DFT results

Within r²SCAN + transition-state theory, hydrogen interstitial in low-density a-InGaZnO₄ with a density of 5.24 g cm⁻³ (168-atom supercell, sample 3) (remark: a learned potential made the glass; the activation energy is too high, to judge by measurements) is found to have a log₁₀(D / cm² s⁻¹) in charge state +1 at 100 °C of -16.2, a log₁₀(D / cm² s⁻¹) in charge state +1 at 200 °C of -13.5, a log₁₀(D / cm² s⁻¹) in charge state +1 at 300 °C of -11.7 and a log₁₀(D / cm² s⁻¹) in charge state +1 at 400 °C of -10.4.